Simulation summary

Ruddlesden-Popper Sr₃Fe₂O₆ [I4/mmm], start: r²SCAN by spin-polarised G0W0@r2SCAN (with r2SCAN+U's spin-orbit coupling added) -> G0W0 quasiparticle band gap including spin-orbit coupling (r2SCAN starting point) 2.76 eV, CBM exchange splitting Δ_ex (G₀W₀/r²SCAN + SOC) 0.00 eV, position of the lowest empty d state relative to the CBM from r²SCAN-based G₀W₀ with spin-orbit coupling 0.00 eV
monoclinic NiMnSc₂O₆ [P2₁/c], start: r²SCAN by spin-polarised G0W0@r2SCAN (with PBEsol+U's spin-orbit coupling added) -> G0W0 quasiparticle band gap including spin-orbit coupling (r2SCAN starting point) 2.84 eV, CBM exchange splitting Δ_ex (G₀W₀/r²SCAN + SOC) 0.00 eV, position of the lowest empty d state relative to the CBM from r²SCAN-based G₀W₀ with spin-orbit coupling 0.00 eV
YMoO3 [Pnma], start: r²SCAN by spin-polarised G0W0@r2SCAN (with r2SCAN+U's spin-orbit coupling added) -> G0W0 quasiparticle band gap including spin-orbit coupling (r2SCAN starting point) 2.42 eV, CBM exchange splitting Δ_ex (G₀W₀/r²SCAN + SOC) 0.00 eV, position of the lowest empty d state relative to the CBM from r²SCAN-based G₀W₀ with spin-orbit coupling 0.00 eV
orthorhombic ZnFeRhO₄ [Imma], start: r²SCAN by spin-polarised G0W0@r2SCAN (with PBEsol+U's spin-orbit coupling added) -> G0W0 quasiparticle band gap including spin-orbit coupling (r2SCAN starting point) 1.93 eV, CBM exchange splitting Δ_ex (G₀W₀/r²SCAN + SOC) 0.00 eV, position of the lowest empty d state relative to the CBM from r²SCAN-based G₀W₀ with spin-orbit coupling 0.00 eV